{"compound": "OH-terminated m-HfO2(-111) (terminal OH: 2.3 nm⁻², bridging OH: 2.3 nm⁻²)", "system": "surface Hf atom (bonded to 6 O, and to O of the adsorbate; 1.8 Å below the adsorbate-free surface's top heavy atom) beside intact adsorbed H2O, areal coverage of 0.76 per square nanometer", "method": "r2SCAN ΔSCF on r2SCAN+rVV10 geometries", "remark": "its lab check passed, but had no case like this; its calibration, in a metal, may not carry over; less sure for a transition metal in a compound", "Hf 4f7/2 BE (vs. E_vac of the adsorbate-free surface, one-point calibration to experiment) [eV]": 21.48}
{"compound": "amorphous SiO2 bearing 4.1 OH groups per square nanometer", "system": "Hf atom (in C11H24HfN3; bonded to 3 N and 5 C, and to O of the surface) of reacted HfCp(NMe2)3 (turned into C11H24HfN3 (with H from the slab, on O)), areal coverage of 0.69 per square nanometer", "method": "HSE06 ΔSCF on r2SCAN+rVV10 geometries", "remark": "its lab check passed, but had no case like this; one small patch, and a learned potential made the glass; the surface is metastable, as it has a lower form; its calibration, in a metal, may not carry over; other products may be lower; less sure for a transition metal in a compound", "Hf 4f7/2 BE (vs. E_vac of the adsorbate-free surface, one-point calibration to experiment) [eV]": 21.15}